DFT results

At the PBE+rVV10L level, SnTiS₂Se₂ (space group C2/m, monoclinic) shows a density of states within about 0.2 eV of the Fermi energy of 0.287 states/eV per atom. At the RPBE level, ZrTiSi4 (space group F222) shows a density of states within about 0.2 eV of the Fermi energy of 0.357 states/eV per atom. According to PBE, a sheet of 3R-TaS2 (space group R3m) (4 layers) has a density of states within about 0.2 eV of the Fermi energy of 0.724 states/eV per atom. At the PBEsol level, millerite (nickel monosulfide) shows a density of states within about 0.2 eV of the Fermi energy of 0.465 states/eV per atom. According to PBE, the (0 1 0) ordered Zr₀.₂₅Ti₁.₇₅N surface (space group Amm2, orthorhombic) (7.0 Å thick film) has a density of states within about 0.2 eV of the Fermi energy of 0.880 states/eV per atom. According to PBE, the (0 0 1) Mo₅W₂ surface (space group C2/m, monoclinic) (10.3 Å thick film) has a density of states within about 0.2 eV of the Fermi energy of 0.866 states/eV per atom. At the PBE level, a (0001) film of La3Sc (about 8 Å thick, with Lu for the outermost La) (remark: doubtful) shows a density of states within about 0.2 eV of the Fermi energy of 1.931 states/eV per atom. At the PBEsol level, Ga₂NP (space group R3m, rhombohedral) shows a density of states within about 0.2 eV of the Fermi energy of 0.080 states/eV per atom. According to optB86b-vdW, NaCl-type lutetium monobismuthide has a density of states within about 0.2 eV of the Fermi energy of 0.149 states/eV per atom. According to r²SCAN+rVV10, Pt₃SSe₅ (space group Cm, monoclinic) has a density of states within about 0.2 eV of the Fermi energy of 0.162 states/eV per atom. According to PW91, the (0001) CrRe₂ surface (space group P-3m1, trigonal) (6.6 Å thick film) (remark: doubtful) has a density of states within about 0.2 eV of the Fermi energy of 0.759 states/eV per atom. According to PBE, fluorite-type cobalt disilicide (space group Fm-3m, cubic) has a density of states within about 0.2 eV of the Fermi energy of 0.343 states/eV per atom and a mean Fermi velocity ⟨vF⟩ of 7.456 10⁵ m/s. According to r²SCAN+rVV10, the (11-20) PbTaS₂ surface (space group P6₃/mmc, hexagonal) (8.2 Å thick film) (remark: doubtful) has a density of states within about 0.2 eV of the Fermi energy of 0.468 states/eV per atom. At the vdW-DF2 level, beta-diplatinum silicide shows a density of states within about 0.2 eV of the Fermi energy of 0.211 states/eV per atom. At the PBE level, PtPdCo2 (space group Pmmm) shows a density of states within about 0.2 eV of the Fermi energy of 1.193 states/eV per atom, a spin polarization near the Fermi level of -70.27 % and a maximum local spin moment of 1.959 μ_B. According to LDA, B33 NiZr (space group Cmcm, orthorhombic) has a density of states within about 0.2 eV of the Fermi energy of 0.683 states/eV per atom and a mean Fermi velocity ⟨vF⟩ of 3.117 10⁵ m/s. According to PBE, the (11-20) surface of FeCoNi (space group P3m1) (6.0 Å film) has a density of states within about 0.2 eV of the Fermi energy of 1.018 states/eV per atom, a spin polarization near the Fermi level of -67.38 % and a maximum local spin moment of 2.814 μ_B. According to r2SCAN, the (1 0 1) Cu₂BaAs₂ surface (space group I4/mmm, tetragonal) (11.8 Å thick film) has a density of states within about 0.2 eV of the Fermi energy of 0.461 states/eV per atom. According to r2SCAN, AlNbTiC (space group P6₃mc, hexagonal) has a density of states within about 0.2 eV of the Fermi energy of 0.342 states/eV per atom. According to LDA (VWN), the (1 0 0) gallium(III) antimonide surface (space group I-4m2, tetragonal) (10.9 Å thick film) has a density of states within about 0.2 eV of the Fermi energy of 0.371 states/eV per atom. According to BLYP, the (0001) surface of Ti3N2 (space group R-3c) (9.5 Å film) has a density of states within about 0.2 eV of the Fermi energy of 0.838 states/eV per atom. According to PBEsol, the (0 0 1) rock-salt lanthanum monoarsenide surface (space group Fm-3m, cubic) (15.3 Å thick film) has a density of states within about 0.2 eV of the Fermi energy of 0.072 states/eV per atom. According to PBEsol, the (10-10) Rh₂Th surface (space group P6₃/mmc, hexagonal) (12.1 Å thick film) has a density of states within about 0.2 eV of the Fermi energy of 0.617 states/eV per atom. According to PBEsol, the (1 1 1) Tl₃Th surface (space group Pm-3m, cubic) (11.0 Å thick film) (remark: doubtful) has a density of states within about 0.2 eV of the Fermi energy of 0.436 states/eV per atom.